DFT results

Calculations on BAlNP (space group P3m1) with DFT-PBEsol yield a calculated density of 3.003 g/cc, a mean nearest-neighbor separation of 1.824 Å, an a-axis lattice constant of 3.098 Å, a c-axis lattice parameter of 11.02 Å and a mean radius of the first coordination shell around the boron site of 1.822 Å. With PET-MAD-S 1.6 (machine-learned potential), we obtain for Rb2Li2AsBr (space group R3m) a cell volume per atom of 38 Å3/atom.